## reconstructed F-terminated a-HfO2 surface, recoil ejection of F from the surface, outward normal impulse on an outermost fluorine atom bound to 1 surface hafnium atom, 1.19 nm² simulation cell at 0 K
RPBE on r2SCAN geometries results
remark: not checked against measurements; a learned potential made the glass
energy required to fully detach neutral F without re-optimisation of any atomic positions: 7.03 eV